{"formula": "SrLaGa2", "sg": "P21/m", "case": "(010) surface, 4.3 Å film", "xc": "r²SCAN+SOC", "remark": "doubtful: it includes the strain energy of another functional's geometry", "surface energy γ [J/m^2]": 0.8}
{"formula": "BaZnAlSi2", "sg": "I-4m2", "case": "(100) surface, 6.7 Å film", "xc": "MS0", "remark": "doubtful: it includes the strain energy of another functional's geometry", "surface energy γ [J/m^2]": 0.7}
{"formula": "Hf2VN3 (hafnium vanadium nitride)", "sg": "P-3m1", "case": "(10-10) slab, 5.4 Å slab", "xc": "r2SCAN", "remark": "doubtful", "surface energy γ [J/m^2]": 2.4}
{"formula": "Zr5Ru intermetallic", "sg": "C2/m", "case": "(100) slab, 15.4 Å slab", "xc": "r²SCAN+SOC", "remark": "doubtful: it includes the strain energy of another functional's geometry", "surface energy γ [J/m^2]": 1.6}